First-principles data

When the reaction (O)2Si(OEt)2* + H2O → (O)2Si(OH)(OEt)* + EtOH (co-reactant's ligand exchange; following O-H* + Si(OEt)4 → O-Si(OEt)3* + EtOH and then O-H* + O-Si(OEt)3* → (O)2Si(OEt)2* + EtOH; the grafted Si is bonded to two O of the surface) on amorphous SiO₂ with a surface OH density of 4.1 nm⁻² (calculated in a cell of 1.45 square nanometers) is calculated with r²SCAN+rVV10 (remark: one patch of a glass that a learned potential made), the Si–O interatomic distance for the new bond in the product structure is 1.60 Å and the H–O interatomic distance for the new bond in the product structure is 0.96 Å. We ran PBEsol ΔSCF on r²SCAN+rVV10 geometries on a surface Hf atom (bonded to 3 O and 3 F, and to Cl of the adsorbate; 2.1 Å below the adsorbate-free surface's top heavy atom) beside intact adsorbed TiCl4 on F-terminated m-HfO₂(1̄11) (18.3 F nm⁻²) (θ = 0.76 nm⁻²) (remark: its lab check passed, but had no case like this; the surface is metastable, as it has a lower form; partly dissociated, with a bond stretched by over 18%; its calibration, in a metal, may not carry over; a bond of the surface opens; less sure for a transition metal in a compound) and found that its Hf 4f7/2 binding energy (referenced to the vacuum level of the adsorbate-free surface, calibrated to one measured line) is 24.04 eV.